r2SCAN on HSE06 geometries gives a Si vacancy neighboring C-site F in 4H-carborundum [#186] (polytype: 4H, defect charge: +2, total spin: 3/2, Si site: hexagonal, C site: quasi-cubic, approx. defect point group: Cs) (remark: a state with opposed spins is lower; not HSE06's ground state) a total net spin on carbon atoms of 2.84 electrons, a total net spin on fluorine atoms of 0.02 electrons and a total net spin on silicon atoms of 0.14 electrons. PBEsol on HSE06 geometries gives C on Si's site next to interstitial H in diamond cubic Si [Fd-3m] (charge 0, spin 1/2, about C3v symmetry) a total net spin on carbon atoms of 0.05 electrons, a total net spin on hydrogen atoms of 0.10 electrons and a total net spin on silicon atoms of 0.85 electrons. HSE gives Si-site P neighboring O-site C in alpha-quartz silicon(IV) oxide (Q = +1, S = 1, ~C1) a total net spin on carbon atoms of 1.67 electrons, a total net spin on oxygen atoms of 0.24 electrons, a total net spin on phosphorus atoms of 0.06 electrons and a total net spin on silicon atoms of 0.02 electrons. PBEsol on HSE06 geometries predicts that C on O's site in monoclinic HfO2 [P21/c] (charge +3, spin 1/2, on the O site with 3 Hf at a mean 2.08 Å, about C1 symmetry) has a total net spin on carbon atoms of 0.49 electrons, a total net spin on hafnium atoms of 0.18 electrons and a total net spin on oxygen atoms of 0.33 electrons. DD-PBE0 on HSE06 geometries gives a substitutional Cu impurity in cubic diamond (carbon) (defect charge 0, electron spin 3/2, local symmetry close to T_d) a total net spin on carbon atoms of 2.28 electrons and a total net spin on copper atoms of 0.71 electrons. r2SCAN on HSE06 geometries predicts that an O interstitial defect neighboring Si-site C in β-trisilicon tetranitride (spin-1/2 center with charge -1 and roughly C1 symmetry) (remark: this charge is never the stable one) has a total net spin on carbon atoms of 0.00 electrons, a total net spin on nitrogen atoms of 0.98 electrons, a total net spin on oxygen atoms of 0.00 electrons and a total net spin on silicon atoms of 0.02 electrons.